Calculated properties

Calculations on Cr<sub>5</sub>Ta<sub>3</sub> in Cmmm, #65 with HSE06 hybrid DFT yield a mean density of states in a window of roughly ±0.2 eV centred on E<sub>F</sub> of 0.463 states/eV per atom. With r2SCAN+SOC, we obtain for Ag<sub>6</sub>CdGa in P4/mmm, #123 a mean density of states in a window of roughly ±0.2 eV centred on E<sub>F</sub> of 0.292 states/eV per atom. With r2SCAN meta-GGA, we obtain for Pt4Ni5 in I4/mmm a mean density of states in a window of roughly ±0.2 eV centred on E<sub>F</sub> of 1.176 states/eV per atom, a spin polarization P close to the Fermi level of -70.97 % and a maximum atom-resolved spin moment of 0.923 μB. With MS0, we obtain for Ga<sub>4</sub>MoTaV in I-4m2, #119 (remark: doubtful: the average over energy may be far from the value at the Fermi level itself, and can even change the other way) a mean density of states in a window of roughly ±0.2 eV centred on E<sub>F</sub> of 0.641 states/eV per atom. Calculations on Ru<sub>3</sub>W in Imm2, #44 with TPSS yield a mean density of states in a window of roughly ±0.2 eV centred on E<sub>F</sub> of 0.819 states/eV per atom and a mean carrier speed at the Fermi energy of 4.796 10⁵ m/s. With DFT (PBEsol), we obtain for Pd5Si in Amm2 (on the lattice of Cu5Si) a mean density of states in a window of roughly ±0.2 eV centred on E<sub>F</sub> of 0.623 states/eV per atom. Calculations on AlPd<sub>3</sub> in Fm-3m, #225 with BLYP yield a mean density of states in a window of roughly ±0.2 eV centred on E<sub>F</sub> of 0.368 states/eV per atom and a mean carrier speed at the Fermi energy of 6.621 10⁵ m/s. Calculations on HfPSbZr in P-6m2, #187 with HSE06 hybrid DFT yield a mean density of states in a window of roughly ±0.2 eV centred on E<sub>F</sub> of 0.192 states/eV per atom, a shear modulus (VRH average) of 76.08 GPa, an E<sub>VRH</sub> of 190.5 GPa, a second-order elastic constant C<sub>11</sub> of 192.8 GPa, a second-order elastic constant C<sub>12</sub> of 81.66 GPa and a second-order elastic constant C<sub>13</sub> of 97.64 GPa.